We ran r2SCAN+rVV10 in VASP on F₂ adsorbed on silicon (100)-(2×1) with one OH and one H on every dimer, the OH groups lined up on the same side of the row (coverage 0.85 per nm², reacted: split into 2 × F (on Si), 1 F-F bond opened) (remark: not checked against measurements) and found that its reactive adsorption energy relative to the gas-phase molecule (negative = exothermic) is -8.17 eV.